Simulation summary

Crystal, Space group, System, Method, Remark, Ballistic conductance per unit width for a Fermi level shift of -0.2 eV [G₀/nm], Ballistic conductance per unit width for a Fermi level shift of -0.1 eV [G₀/nm], Ballistic conductance per unit width for a Fermi level shift of +0.1 eV [G₀/nm], Ballistic conductance per unit width for a Fermi level shift of +0.2 eV [G₀/nm]
Ir, Fm-3m, "freestanding 0.77-nm-thick (100)-oriented thin film, slab of 4 atomic layers, ordered O adlayer (6.7 atoms/nm²) on the top surface, 300 K, transport along [011]", PBEsol + non-self-consistent spin-orbit coupling on rescaled r²SCAN geometries, not checked against measurements, 12.9, 12.2, 11.9, 11.7
CoSi2, Fm-3m, "free-standing 1.23 nm thick (111) film, 12 atomic layers, both faces Si-terminated and cut 0.77 Å above the next Co layer, with 8.2 H atoms/nm² adsorbed in an ordered layer on the top face, 300 K, current along [1-21]", PBEsol on rescaled r²SCAN geometries, not checked against measurements, 11.0, 11.7, 10.5, 9.93